Simulation summary

Crystal	Symmetry	System	Theory	Remark	Result
gas-phase abstraction Al(CH3CH(CH3)O)(CH3)2 + OH → Al(CH3C(CH3)O)(CH3)2 + H2O	-	-	r2SCAN-D4//ωB97X-D3(BJ)	-	enthalpy of reaction at 298 K -115.5 kJ/mol
bixbyite In2O3	Ia-3	Ga on In's site, on the In site with 6 O neighbours at a mean 2.18 Å, net spin 1 μB at charge +1 and 0 μB at charge 0	HISS	such values missed their lab check	E_em for electron capture at q = +1 (vertical, if radiative) 1.33 eV
a free-standing (100) film of 12 cation layers cut from polar orthorhombic (Pca21) Hf0.5Zr0.5O2	-	polar axis c, Hf and Zr in alternate planes, bare	one-shot HSE06 on r2SCAN+rVV10 orbitals and geometries	not checked against measurements; the k-mesh can miss a band edge	ionization potential E_vac − E_VBM at the positively polarized surface 7.89 eV; IP (P⁻ surface) 8.35 eV; electron affinity of the positive polar surface 3.04 eV; E_vac − E_CBM at the negative polar face 3.50 eV; calculated E_gap (counting any surface states) 4.85 eV
TiN	Fm-3m	biaxial tension, ε_xx = ε_yy, σ_zz = 0, z ⊥ (100)	r2SCAN	past the first instability in r2SCAN	ε_⊥ at biaxial strain ε_∥ = 18% -5.8 %; ε_⊥ at biaxial strain ε_∥ = 20% -6.3 %
α-quartz SiO₂	-	interstitial nitrogen atom, N↑ − N↓ equivalent to 0 μB at q = -1 and 1 μB at q = -2, higher-lying local minimum at q = -1	HISS	a lower electronic state was found; one charge is never the lowest (negative U); such values missed their lab check	reorganisation energy λ for q = -1, starting at the q = -2 equilibrium geometry 3.31 eV
gas-phase reaction H2O + SiCl(OSiH3)3 → HCl + Si(OH)(OSiH3)3	-	second reactant: a molecular model of a chloride; surface modeled: silica	ωB97X-D3(BJ)	-	S(products) − S(reactants) at 298 K and 1 bar -7.2 J/(mol K); ZPE correction to ΔH_rxn -4.9 kJ/mol
model Ru native oxide: disordered RuO₂ overlayer on Ru(0001), 3.8 OH per nm²	-	reaction O-H* + HfCl4 → O-HfCl3* + HCl at a full inhibitor layer of (dimethylamino)trimethylsilane (bound by SiMe3(NMe2) + H* → SiC3H9* + C2H7N; 2.5 per nm²), 1.57 nm² slab cell, gas phase at 10 Pa	transition-state theory on rev-vdW-DF2//r2SCAN+rVV10	not checked against measurements; from a constrained structure, not a true saddle; its electronic state is in doubt; one patch of a glass that a learned potential made; other bonds change too; the inhibitors move aside, over an unknown barrier; the top may be a constrained point on the way into the layer; with estimated vibrations	Arrhenius activation energy of the surface reaction starting from the adsorbed state at 250 °C 0.93 eV; log10 of the first-order rate constant for reaction of the adsorbed species, in s⁻¹, at 250 °C 3.1; log10 γ (γ = reaction probability per collision) at 250 °C -13.4
HfCp adsorbed on Hf/N-terminated HfN(100)	-	-	RPBE//rev-vdW-DF2	the same calculation in rev-vdW-DF2 missed its lab check; the program warned about an electronic state	E_f [reference phases: Hf(s), CH₄(g), H₂(g)] 6.31 eV
amorphous HfO₂ with 6.7×10¹⁴ OH/cm²	-	reaction HfCl4 → HfCl3* + Cl* at a full inhibitor layer of 2,2,6,6-tetramethyl-3,5-heptanedione (enol) (bound by Hthd + OH* → C11H19O2* + H2O; 1.7 per nm²), less one molecule per cell,, 1.19 nm² slab cell, gas phase at 10 Pa	transition-state theory on r2SCAN+rVV10	not checked against measurements; one patch of a glass that a learned potential made; the product can fall back, so it assumes a further step that takes 1 s; with estimated vibrations	log10(r_net / s⁻¹) per site at 150 °C, competing reactions neglected 1.3; log10(r_net / s⁻¹) per site at 250 °C, competing reactions neglected 1.2; log10(r_net / s⁻¹) per site at 350 °C, competing reactions neglected 1.2
4H-SiC	P63mc	interstitial B, net spin 0 μB at charge +1 and 1 μB at charge 0, in a metastable form at charge +1	DD-r2SCAN	one charge is never the lowest (negative U)	mass-weighted lattice relaxation ΔQ between the +1 and 0 charge states 1.12 amu^½ Å; maximum atomic displacement between charge states +1 and 0 0.22 Å
TiAlN₂	I4₁/amd	fluorine trapped by the nitrogen vacancy, F with 3 Al and 3 Ti neighbors	RPBE on rescaled r2SCAN geometries	not checked against measurements	E_b of interstitial F to the vacancy (no ZPE, E_b > 0 for attraction) 5.20 eV; vacancy trap binding energy for the fluorine interstitial (attraction positive, r2SCAN ZPVE included) 5.22 eV
gaseous IrFCl3	-	name: trichlorofluoroiridium	r2SCAN-D4//ωB97X-D3(BJ)	-	doublet–quartet electronic energy gap (E_D − E_Q) 0.74 eV
polar orthorhombic (Pca21) HfO2 with Al on 6.25% of the cation sites, Y on 6.25% of the cation sites and compensating vacancies on 3.12% of the O sites	-	stress-free, one quasi-random Hf28Al2Y2O62 cell	r2SCAN+rVV10	the polar phase is strongly distorted	O effective coordination number 3.3; average bond distance of O to its bonded neighbors 2.111 Å
Hf₀.₅Zr₀.₅O₂ in the monoclinic P21/c structure, Sc content 6.25% of cation sites, oxygen-vacancy content 1.56% compensating and 3.12% uncompensated, per oxygen site	-	unstressed, disorder represented by a single Hf₁₅Zr₁₅Sc₂O₆₁ quasirandom cell	r2SCAN	not checked against measurements	shortest pseudocubic lattice parameter 5.137 Å; intermediate axis length of the pseudocubic unit cell 5.193 Å; longest pseudocubic lattice constant 5.297 Å
β-Si₃N₄(0001) surface with 6.0 NH₂ and 6.0 NH groups per nm²	-	N atom (in AlCl2H5HfN3; bonded to H, Al and Hf; donating an H bond to N) of the adsorbed product of the step Hf-N-H* + AlCl3 → Hf-N-AlCl2* + HCl (earlier: HfCl4 binds at N-H and loses Cl as HCl, then NH3 replaces the grafted group's Cl with NH2, releasing HCl (three times)), surface coverage 0.67 nm⁻²	PBEsol ΔSCF on r2SCAN+rVV10 geometries	its lab check passed, but had no case like this; the product may have lower forms	binding energy E_b of the nitrogen 1s level with respect to the vacuum level of the surface without adsorbates (calibrated to one measured line) 399.81 eV; N 1s CLS relative to the substrate component -0.74 eV
hydroxylated m-ZrO₂(-111) with 4.5 × 10¹⁴ bridging OH/cm²	-	reaction O-H* + HfCl4 → O-HfCl3* + HCl at a full inhibitor layer of ethanol (bound by EtOH + OH* → C2H5O* + H2O; 4.5 per nm²), less one molecule per cell,, simulation cell cross-section 1.33 nm²	optB88-vdW//r2SCAN+rVV10	not checked against measurements	reaction energy from the separated reactants to the separated products -1.66 eV